Simulation summary

DFT (r2SCAN) gives Ga3Sb3Ti10 [P-62m] a formation energy of -0.5 eV/atom.
rev-vdW-DF2 gives ordered Bi2Te1.5S1.5 [R3m] a formation energy of -0.3 eV/atom.
DFT (r2SCAN) gives Au3BaGa2 [Pnma] a formation energy of -0.6 eV/atom.
DFT (r2SCAN) gives Nb2Co12P7 [P-6] a formation energy of -0.6 eV/atom.